Simulation summary

We ran DFT-PBEsol on La2NiPd3As4 (space group C222, #21) and found that its volume is 18 A^3/atom. When AuAg (space group Pmmn, #59) is calculated with DFT-PBEsol, the Debye temperature (elastic) is 197.5 K. We ran MS-PBEl on ZrZn2Ga (space group Fm-3m, #225) and found that its formation enthalpy is -0.1 eV atom⁻¹. When TaTi2Ru3 (space group P4/mmm, #123) is calculated with PET-MAD-S 1.6 (machine-learned potential), the min. optical phonon freq. at Γ (imag. as negative) is 88.11 cm⁻¹.